Compound & Symmetry & System & Theory & Remark & Result \\
\hline
PdNb$_2$Se$_6$ & C2/m, no. 12 & neutral missing Se atom (site 2 of 3), pure-element reservoirs, 27-atom supercell & hybrid DFT (HSE06) & doubtful: it includes the strain energy of another functional's geometry & ΔE$_f$ 2.20 eV \\
Ba$_3$SrBi$_2$S & Immm, no. 71 & - & DFT (PBEsol) & doubtful & direction-averaged hole mass m$_h$ (harmonic mean) 0.425 mₑ \\
Mg$_2$Al$_2$S$_3$Te$_2$ & P$\bar{3}$m1, no. 164 & - & HSE06+D3 & - & theoretical E$_g$ (direct) 3.707 eV \\
Mg4PtSn & R-3m & - & DFT (r2SCAN) & - & electronic DOS in a window of about ±0.4 eV centered on the Fermi energy 0.387 states/eV per atom \\
MnPtGe (11$\bar{2}$0) & P$\bar{6}$m2, no. 187 & 10.6-Å-thick slab & PBEsol+DMFT & - & theoretical electronic band gap 0.00 eV \\
Ti$_2$Co$_2$Cu (1 0 0) & P4/mbm, no. 127 & 13.3-Å-thick slab & hybrid DFT (HSE06) & doubtful: it includes the strain energy of another functional's geometry & surface energy γ 2.30 J m⁻² \\
Cu$_2$HfS$_3$ (1 0 0) & P2$_1$/m, no. 11 & 18.1-Å-thick slab & SOGGA & - & CBM depth below vacuum 4.34 eV \\
Ba2BiTaO6 & C2/m & Cs substituting for Ba, 1 in 6 & DFT (r2SCAN) & - & substitution energy E$_{sub}$ 3.78 eV \\